Simulation summary

Experiment gives MgO (Fm-3m) a bulk modulus of 162 GPa (periclase, 298 K). r2SCAN meta-GGA predicts that MgO has a bulk modulus of 171 GPa. DFT (PBEsol) gives WMoN<sub>2</sub> [Pmm2, No. 25] a bulk modulus of 388 GPa.